First-principles data

At the optPBE-vdW level, Pb1 Te3 (space group P4/nmm) shows a formation energy of -0.14 eV/atom.

According to hybrid DFT (HSE06), Hf3 O1 Zn1 (space group Cmcm) (remark: doubtful: it includes the strain energy of another functional's geometry) has a formation energy of -1.14 eV/atom.

At the r²SCAN+D3(BJ)-ATM level, Br2 Li4 N1 Na1 (space group R-3m) shows a formation energy of -1.19 eV/atom.

According to PET-OMAD-S (machine-learned potential), Hg3 Se1 Te4 Zn2 (space group Imm2) has a formation energy of -0.26 eV/atom.

At the SCAN+rVV10 level, Al1 Ca1 Ga5 Ir1 (space group P4mm) (remark: doubtful: it includes the strain energy of another functional's geometry) shows a formation energy of -0.42 eV/atom.

According to r²SCAN+rVV10, SrScAgTe3 (space group Cmcm) (remark: doubtful: it includes the strain energy of another functional's geometry) has a formation energy of -1.28 eV/atom.

At the MACE-MPA-0 (machine-learned potential) level, Fe2 La1 Ni7 Y2 (space group C2) shows a formation energy of -0.27 eV/atom.

At the DFT (r2SCAN) level, As4 B1 Ga7 Sb4 (space group Amm2) shows a formation energy of -0.22 eV/atom.